Task: estimate the G0W0@r2SCAN result for monoclinic Ga₂TeSe₂ (space group Cc).
Answer: lowest direct r2SCAN+G0W0 bandgap 2.33 eV and r2SCAN-based G0W0 direct–fundamental gap difference 0.00 eV

Task: estimate the DFT (r2SCAN) result for trigonal NaSiC₂ (space group P-3m1).
Answer: theoretical smallest direct band-gap energy E_g,dir 1.48 eV

Task: estimate the r2SCAN, of the electrons alone result for hexagonal SrRa₂Cl₆ (space group P-6).
Answer: birefringence Δn 0.011 and RI 1.751

Task: estimate the r2SCANh result for orthorhombic AuRbO₂ (space group Cmcm).
Answer: formation energy from the elements -0.85 eV/atom

Task: estimate the DFT-PBEsol result for CaC6 (space group R-3m).
Answer: clean-limit coherence length 59 nm, electron–phonon coupling constant times mean square phonon energy 4109 meV², superconducting gap anisotropy on the Fermi surface 64 %, London penetration depth λ_L in the clean limit 44 nm and Allen–Dynes logarithmic average frequency 29.4 meV

Q: What does hybrid DFT (HSE06) give for orthorhombic Ti₂PbCaO₆ (space group Amm2)?
A: The theoretical bandgap is 3.71 eV.

Q: What does r2SCAN+rVV10 give for orthorhombic RbGe₃As₃ (space group Pnma)?
A: The V/N is 26.1 Å³/atom.

Q: What does rev-vdW-DF2 give for MgSbI2 (space group P-3m1)?
A: The ρ_calc is 4.74 g/cm³.

Task: estimate the DFT-PBEsol result for cubic Au₃Li (space group Pm-3m).
Answer: phonon-limited resistivity along the most conductive direction at 300 K 7.75 μΩ·cm, resistivity anisotropy ρ_max/ρ_min 1.00, ρ_ph(77 K) from Ziman's resistivity formula 1.56 μΩ·cm, temperature coefficient of the phonon-limited resistivity at 300 K 0.35 % per K, electron mean free time in the Drude model at 300 K 16.8 fs and plasma frequency (PBEsol) 6.14 eV

Q: What does DFT (r2SCAN) give for tetragonal Ra₂IBrF₂ (space group P4/nmm)?
A: The average lattice thermal conductivity κ_L at 300 K without isotope scattering (Boltzmann transport equation, r2SCAN) is 1.28 W/mK and the four-phonon scattering rate of heat-carrying phonons normalized to their total rate at 300 K (Boltzmann equation, r2SCAN functional) is 16 %.

Q: What does r2SCAN+rVV10 give for tetragonal Ga₄GeS₄ (space group I-4)?
A: The static dielectric constant κ is 10.3.

Task: estimate the r2SCAN+rVV10 result for LiAlH (space group P4/mmm).
Answer: net magnetization 0.00 Bohr magnetons per atom

Task: estimate the hybrid DFT (HSE06) result for NiAs-type MgS (space group P63/mmc).
Answer: theoretical smallest direct band-gap energy E_g,dir 4.73 eV

Q: What does DFT (r2SCAN) give for orthorhombic zinc tetracyanonickelate (space group Cccm)?
A: The formation energy from the elements is 0.19 eV/atom.

Task: estimate the DFT (r2SCAN) result for rhombohedral Sc₂CN (space group R-3m).
Answer: formation energy from the elements -1.17 eV/atom

Q: What does r2SCAN+rVV10 give for orthorhombic AgTlSe (space group Cmce)?
A: The net magnetization is 0.00 Bohr magnetons per atom.

Task: estimate the r2SCAN+rVV10 result for triclinic rhodium(III) iodide (space group P-1).
Answer: effective mass of electrons 0.99 m0

Q: What does DFT (r2SCAN) give for CsSbF4 (space group P21)?
A: The ρ_calc is 4.16 g/cm³, the energy relative to competing phases is 29 meV/atom and the cohesive energy of the solid is 3.84 eV/atom.

Task: estimate the a learned potential, which relaxed it where DFT didn't result for monoclinic Cd₂As₃I (space group Cc).
Answer: volume after relaxation with a machine-learning potential only 29.23 Å³/atom, MLFF formation energy at the MLFF-optimized geometry -0.158 eV/atom and E_hull (ML potential only, no DFT relaxation) 120 meV/atom

Q: What does DFT (r2SCAN) give for rhombohedral CdCa₂Li₆O₆ (space group R-3)?
A: The highest hole effective mass in any crystal direction is 8.87 m0, the VB1–VB2 splitting at the VBM is 0.10 eV, the smallest splitting between the lowest and next conduction bands near the conduction band minimum is 2.59 eV and the minimum VB1–VB2 splitting over states near the VBM is 0.00 eV.

Task: estimate the DFT (r2SCAN) result for K2CoInH6 (space group Fm-3m).
Answer: highest hole effective mass in any crystal direction 0.20 m0, VB1–VB2 splitting at the VBM 0.75 eV, smallest splitting between the lowest and next conduction bands near the conduction band minimum 0.00 eV, minimum VB1–VB2 splitting over states near the VBM 0.65 eV and complexity factor N_v*K* for electrons 54.9

Q: What does DFT (r2SCAN) give for tetragonal BiCa₃H₄ (space group P4/mmm)?
A: The formation energy from the elements is -0.76 eV/atom.

Q: What does r2SCAN, of the electrons alone, at long wavelengths give for RbCu3Br4 (space group I222)?
A: The RI is 1.957 and the birefringence Δn is 0.138.

Q: What does DFT (r2SCAN) give for tetragonal Al₅Pt₂Mg₂B (space group P4/mbm)?
A: The formation energy from the elements is -0.33 eV/atom.